Calculated properties

Hf2S2SeTe (Cm), +1.5% shear strain between [010] and [100] by r²SCAN+D3(BJ) (remark: doubtful: the cells may differ in a second way, such as a distortion that only some of them made, so their differences needn't come from the stated change) → electronic density of states near the Fermi level (within about 0.4 eV) 0.135 states/eV per atom, strain-induced change in total energy -0.201 meV per atom, shearing stress (τ) 0.171 GPa
monoclinic indium (C2/m) by DFT (LDA) → electronic density of states near the Fermi level (within about 0.4 eV) 0.468 states/eV per atom
monoclinic O8 Ru2 Ti1 W1 (P2/m), -0.75% uniaxial strain along [001] by DFT-r2SCAN → electronic density of states near the Fermi level (within about 0.4 eV) 0.523 states/eV per atom, strain-induced change in total energy 0.328 meV per atom, uniaxial tensile stress (negative in compression) -0.918 GPa
orthorhombic Co4 Ni1 Si10 (Immm), at 8 GPa by LDA (VWN) → electronic density of states near the Fermi level (within about 0.4 eV) 0.276 states/eV per atom
monoclinic C1 N1 Zr2 (C2/m), -2.4% uniaxial strain along [010], other dimensions held by DFT (LDA) → electronic density of states near the Fermi level (within about 0.4 eV) 0.281 states/eV per atom, uniaxial tensile stress (negative in compression) -12.13 GPa
orthorhombic Al3 Rh1 Ti2 (Pmm2) by DFT-r2SCAN → electronic density of states near the Fermi level (within about 0.4 eV) 0.699 states/eV per atom
cubic S1 Sn1 Te1 (F-43m) by DFT-r2SCAN → electronic density of states near the Fermi level (within about 0.4 eV) 0.262 states/eV per atom
monoclinic Re2 Se7 Te1 Ti2 (Pm) by DFT (LDA) → electronic density of states near the Fermi level (within about 0.4 eV) 0.471 states/eV per atom